Simulation summary

NiAl (Pm-3m), P randomly substituted for Al, 2.8 per 100 lattice sites, or 6% of the Al sites by PBEsol -> typical P–P NN distance 4.41 Å, typical separation of P from its nearest Al neighbour 2.87 Å, typical separation of P from its nearest Ni neighbour 2.33 Å, typical Al–Al NN distance 2.82 Å, typical separation of Al from its nearest Ni neighbour 2.46 Å, typical Ni–Ni NN distance 2.82 Å